Calculated properties

PBEsol predicts that grain boundary diffusion of Mg along the Σ5 (310)[001] symmetric tilt grain boundary in fcc Cu (remark: the same calculation in r2SCAN missed its lab check) has a migration barrier of the pair of substitutional Mg and a vacancy on Cu sites (along [001]) of 1.42 eV, a migration barrier of the pair of substitutional Mg and a vacancy on Cu sites (along [1-30]) of 1.48 eV and a migration barrier of the Mg interstitial or interstitialcy (along [1-30]) of 1.53 eV.